Calculated properties

Within r2SCAN on HSE06 geometries, the complex formed by a magnesium-for-aluminum substitution and a magnesium-for-aluminum substitution (Mg_Al–Mg_Al) in aluminum nitride (AlN) (charge 0, spin 1, about Cs symmetry, nucleus: N with 3 Al at 1.91 Å and 1 Mg at 2.29 Å, 3.2 Å from the atom with the most spin) is found to have a ¹⁴N NQCC of 4.26 MHz and a ∫(ρ↑ − ρ↓) dV over the atom's Voronoi cell of 0.564 electrons.
Within r2SCAN on HSE06 geometries, Mg on B's site next to Si on B's site in BN in F-43m (charge +1, spin 1/2, about Cs symmetry, nucleus: N with 4 B at 1.56 to 1.57 Å, 2.32 Å from the atom with the most spin) is found to have a ¹⁴N NQCC of 0.48 MHz and a ∫(ρ↑ − ρ↓) dV over the atom's Voronoi cell of 0.061 electrons.